Compound; Theory; Remark; Common logarithm of the rate constant of the forward reaction in s⁻¹ per site, at 200 °C and unit coverages; Common logarithm of the rate constant of the forward reaction in s⁻¹ per site, at 300 °C and unit coverages; Common logarithm of the rate constant of the forward reaction in s⁻¹ per site, at 400 °C and unit coverages; log10 of the backward rate constant in site⁻¹ s⁻¹ at 300 °C and unit coverages
the reaction cyclo[C(CHC)CH(O)CHCHCHCH]* + O* → cyclo[C(CHC)CH(O)CCHCHCH]* + OH* on Ru(10-15); harmonic transition-state theory on optB88-vdW//rev-vdW-DF2; the same calculation in rev-vdW-DF2 missed its lab check on barriers; -6.6; -3.3; -0.9; 4.2